{"formula": "diffusion of the pair of substitutional C and a vacancy on Si sites along the (011) twin boundary in C54 TiSi2", "case": "with a the shortest axis and c the longest", "xc": "DFT-PBEsol", "remark": "not checked against measurements", "migration activation energy E_a,m parallel to [100] [eV]": 1.24, "migration activation energy E_a,m parallel to [01-1] [eV]": 0.97, "lowest activation energy for migration along the boundary minus that in the bulk [eV]": -0.25, "migration barrier in the easiest direction minus the bulk's, plus the segregation energy [eV]": -0.43}